SiClF3_ads → SiF3_ads + Cl_ads on silicon-terminated Mo3Si(110) by rev-vdW-DF2 (remark: not checked against measurements) → reaction energy with each species adsorbed separately -0.75 eV
α-cristobalite SiO2(101) with a single-silanol surface concentration of 4.9 × 10¹⁴ cm⁻², reaction O-SiH3* + NH2 → O-SiH2* + NH3 (hydrogen abstraction by a radical; following O-H* + SiH3(NiPr2) → O-SiH3* + HNiPr2; the grafted Si is bonded to one O of the surface), A_cell = 1.63 nm² by HSE06-D3(BJ)//r²SCAN+rVV10 with a ωB97M-V cluster correction (remark: not checked against measurements) → reaction energy after byproduct desorption, relative to the separated reactants -0.71 eV, reaction energy ΔEr before product desorption, referenced to the separated reactants -1.27 eV, ΔE for desorption of the volatile product 0.56 eV
amorphous Al2O3 with 7.2 OH per nm², reaction [C5H7O2]* + Hf(NMe2)4 → NMe2* + [C5H7O2]Hf(NMe2)3* (Hf(NMe2)4 = tetrakis(dimethylamido)hafnium) at a full inhibitor layer of acetylacetone (enol) (bound by Hacac + OH* → C5H7O2* + H2O; 3.6 per nm²), 1.11 nm² cell by optB88-vdW//r²SCAN+rVV10 (remark: not checked against measurements; one patch of a glass that a learned potential made; the slab has a lower form) → reaction energy from the separated reactants to the adsorbed products -0.31 eV
a-HfO2 surface, no adsorbates, etch step *HfF3 + HF(g) → *HfF3-F + H (on 1 O) (HF splitting its H-F bond; once the site has reacted with 3 HF), 1.19 nm² slab cell by rev-vdW-DF2//r²SCAN+rVV10 (remark: not checked against measurements; one patch of a glass that a learned potential made; other bonds change too; the product isn't quite the equation's) → reaction energy from the separated reactants to the product -0.41 eV
bare Mo(110), reaction Ru(C6H6)(chd) → C12H13Ru* + H* (by C-H scission; Ru(C6H6)(chd) = (benzene)(1,3-cyclohexadiene)ruthenium), 1.12 nm² cell by optB88-vdW//r²SCAN+rVV10 (remark: not checked against measurements) → energy change from isolated reactants to adsorbed products, surface annealed -4.45 eV
CH2NC(CH3)NC* + O* -> CHNC(CH3)NC* + OH* on Rh (111) by rev-vdW-DF2 (remark: not checked against measurements) → reaction energy with each species adsorbed separately -0.01 eV
CHCNCH* → CHCNC* + H* on Al/Ir-terminated IrAl(110) by rev-vdW-DF2 (remark: not checked against measurements) → reaction energy with each species adsorbed separately 0.09 eV
reaction Al(CH3CH(CH2)CH3)2(Cp)* → Al(CH3CH(CH2)CH3)2* + (Cp)* on Al-terminated Al3Ta(110) by rev-vdW-DF2 (remark: this method puts whole depositions too far uphill) → reaction energy with each species adsorbed separately -0.64 eV
reaction Al(CH3CH(CH2)CH3)2* + TiCpCl3* → Al(CH3CH(CH2)CH3)2Cl* + TiCpCl2* on Al-terminated Al3Ti(110) by rev-vdW-DF2 (remark: this method puts whole depositions too far uphill) → reaction energy with each species adsorbed separately -0.96 eV
CH2CHCH2* + O* -> CH2CCH2* + OH* on Ru (0001) by optB88-vdW//rev-vdW-DF2 (remark: not checked against measurements) → reaction energy with each species adsorbed separately 0.58 eV
β-Si3N4(0001) with NH2 at 6.0 × 10¹⁴ cm⁻² and NH at 6.0 × 10¹⁴ cm⁻², reaction N-SiH2I* + N → N-SiHI* + NH (hydrogen abstraction by a radical; following N-H* + SiH2I2 → N-SiH2I* + HI; the grafted Si is bonded to one NH of the surface), A_cell = 1.50 nm² by r²SCAN+rVV10 (remark: not checked against measurements) → reaction energy after byproduct desorption, relative to the separated reactants 0.22 eV, reaction energy ΔEr before product desorption, referenced to the separated reactants 0.00 eV, ΔE for desorption of the volatile product 0.22 eV
the reaction H2O* + O* → 2 OH* on Co(0001) by RPBE//rev-vdW-DF2 (remark: not checked against measurements) → reaction energy with each species adsorbed separately -0.16 eV